First-principles data

## trigonal C1 Ta2 in #164, substitutional Cu impurity at the Ta site, chemical potentials bounded by the elemental phases or spontaneous vacancy formation, competing compounds not considered
DFT-r2SCAN results
remark: not checked against measurements
solution energy (Ta-rich, Cu from bulk Cu): 3.47 eV
solution energy (C-rich, Cu from bulk Cu): 2.38 eV

## the gas-phase dissociative electron attachment e⁻ + CrO2F → CrOF + O⁻
B2GP-PLYP-D3(BJ)//ωB97X-D3(BJ) results
remark: not checked against measurements; spin-contaminated
thermochemical threshold energy at 0 K: 2.28 eV

## gaseous AlMe2(Me-amd)⁻, doublet, anion of: (N,N'-dimethylacetamidinato)dimethylaluminium
ωB97X-D3(BJ) results
remark: the ion is at best metastable
Al-C distance (center to ligand): 2.003 Å
Al-N distance (center to ligand): 1.884 Å
C-Al-C angle: 110 degrees
smallest C-Al-N angle: 116 degrees
largest C-Al-N angle: 119 degrees
N-Al-N angle: 73 degrees

## one H2O molecule incorporated in a-Ga2O3 (intact or as two OH groups), at a site beside a void where it rests at charge 0 as two hydroxyls, with O bonded to Ga at 1.90 Å, Ga at 1.97 Å, and O bonded to Ga at 1.91 Å, Ga at 2.02 Å, Fermi level at the conduction band minimum, against water vapour
HSE06 (relaxed in HSE06) results
remark: a learned potential made the glass; not checked against measurements, and a related check on crystals missed; without dispersion; one site in one model
formation energy (charge 0): -0.47 eV

## interstitial O in amorphous InGaZnO4 (cooled at 3 K/ps), at a site where it rests at charge 0 as a peroxide ion, with O bonded to Ga at 2.06 Å, In at 2.37 Å, In at 2.44 Å, and O bonded to Ga at 1.86 Å, In at 2.44 Å, Fermi level at the conduction band minimum, against ½O2
HISS results
remark: a learned potential made the glass; not checked against measurements, and a related check on crystals missed; one site in one model; includes a lasting rearrangement of the glass
formation energy (charge 0): 0.67 eV

## layer of CH3C adsorbed on the silicon/titanium-terminated (131) face of TiSi2 in the C54 structure (indexed with a < b < c), periodic surface cell of 1.11 square nanometres
r2SCAN+rVV10//rev-vdW-DF2 results
remark: not checked against measurements
mean formation energy per adsorbate (0.9 per nm², against CH4(g) and H2(g)): 1.49 eV
mean formation energy per adsorbate (1.8 per nm², against CH4(g) and H2(g)): 1.40 eV
mean formation energy per adsorbate (2.7 per nm², against CH4(g) and H2(g)): 1.49 eV
mean formation energy per adsorbate (3.6 per nm², against CH4(g) and H2(g)): 1.54 eV
mean formation energy per adsorbate (5.4 per nm², against CH4(g) and H2(g)): 1.62 eV
mean formation energy per adsorbate (7.2 per nm², against CH4(g) and H2(g)): 1.75 eV

## gaseous POF3, name: phosphoryl fluoride
ωB97M-V//ωB97X-D3(BJ) results
O 2p share of the orbital emptied by vertical ionization: 81 %
F 2p share of the orbital emptied by vertical ionization: 10 %
P 3p share of the orbital emptied by vertical ionization: 6 %
root-mean-square radius of the orbital emptied by vertical ionization: 1.1 Å

## a-In-Ga-O (cation ratio In:Ga = 1:2), O atom (bonded to 2 In and 2 Ga; 3.73 Å from the defect) at interstitial H (charge +1; as a hydroxyl; nearest metals Ga at 2.4 Å, Ga at 2.4 Å, Ga at 2.7 Å, Ga at 2.8 Å and Ga at 3.0 Å)
DFT-r2SCAN results
remark: such values missed their lab check; a learned potential made the glass; includes a lasting rearrangement of the glass
quadrupole coupling C_Q of ¹⁷O: 3.68 MHz
field-gradient asymmetry η: 0.23

## Be + Au system (two neutral atoms in free space), lowest-energy state found, classical scattering from the repulsive branch, as a function of c.m. collision energy
scalar-relativistic Hartree-Fock results
remark: not checked against measurements
momentum-transfer cross section (at 100 eV): 2.53 Å²
momentum-transfer cross section (at 300 eV): 1.43 Å²
momentum-transfer cross section (at 1000 eV): 0.658 Å²
momentum-transfer cross section (at 3000 eV): 0.290 Å²

## the gas-phase dissociation HfCl3(NH2)⁻ → HfCl3 + NH2⁻
ωB97M-V//ωB97X-D3(BJ) results
remark: not checked against measurements
dissociation energy at 0 K: 4.67 eV

## gaseous MoHCl3
ωB97M-V//ωB97X-D3(BJ) results
ground-state spin multiplicity: 3

## [Ru(C6H6NO6)(H2O)2]⁰(aq), octahedral, doublet, ligand bound by 1 amine N and 3 carboxyl O; ligand, in any protonation state: nitrilotriacetate
ωB97M-V/SMD//B3LYP-D4 with no outer waters results
intrinsic atomic orbital charge on Ru: 1.28 e
intrinsic atomic orbital charge on the nitrilotriacetate ligand: -1.65 e
mean intrinsic atomic orbital charge per water ligand: 0.18 e
intrinsic atomic orbital charge on the most positive H: 0.444 e
spin population on Ru: 0.90